## magnesium cobalt sulfide (MgCo2S4) [Fd-3m, no. 227]
r2SCAN meta-GGA results
mass density: 3.87 g/cm³
energy relative to competing phases: 71 meV atom⁻¹
atomization energy per atom: 4.06 eV/atom

## ZrFe2P2 [I4/mmm, no. 139], no spin
r2SCAN meta-GGA results
bulk modulus B0: 221 GPa

## V3SiB4 [R-3m]
r2SCAN meta-GGA results
shear modulus: 131.5 GPa
Young's modulus: 331 GPa

## ordered AuI0.25Cl1.75 [P1, no. 1]
r2SCAN meta-GGA results
mass density: 5.19 g/cm³
energy relative to competing phases: 10 meV atom⁻¹
atomization energy per atom: 2.35 eV/atom

## KNaZnTe2 [C2/m]
GGA-PBE results
heat of formation: -0.80 eV/atom

## chromium vanadate-III
r2SCAN meta-GGA results
net magnetic moment μ: 0.00 μB per atom

## LiNb(BO3)2 [R-3]
HSE06 hybrid DFT results
calculated minimum vertical gap between the valence and conduction bands: 5.06 eV
mass density: 3.63 g/cm³
energy relative to competing phases: 80 meV atom⁻¹

## K2FeGeTe4 [C2, no. 5]
r2SCAN meta-GGA results
highest magnetic moment on any atom: 3.42 μ_B
magnetization: 0.16 T
ferromagnetic stabilization energy relative to the lowest competing magnetic order: 0.3 meV per magnetic atom

## K2OsSnH6 [P3m1, no. 156]
r2SCAN meta-GGA results
mass density: 2.67 g/cm³
atomization energy per atom: 2.85 eV/atom

## CaCdSb2 [Imm2, no. 44]
r2SCAN+rVV10 results
net magnetic moment μ: 0.00 μB per atom

## La2TeF4 [R-3m, no. 166]
r2SCAN+U results
mean atomic volume: 18.1 Å3/atom

## BaBe2P2 [P-3m1]
r2SCAN+rVV10 results
mass density: 3.86 g/cm³
energy relative to competing phases: 147 meV atom⁻¹
atomization energy per atom: 4.15 eV/atom

## chalcopyrite cadmium tin phosphide
HSE06 hybrid DFT results
calculated minimum vertical gap between the valence and conduction bands: 1.15 eV
expt.: band gap = 1.16 eV (chalcopyrite, 300 K, direct, undoped)

## TaV3B4 [Pmm2, no. 25]
GGA-PBE results
shear modulus: 219.9 GPa
Young's modulus: 520 GPa

## vanadium monoxide (VO) [Cm, no. 8]
r2SCAN+U results
net magnetic moment μ: 0.00 μB per atom

## hexagonal rhenium diboride
r2SCAN meta-GGA results
heat of formation: -0.46 eV/atom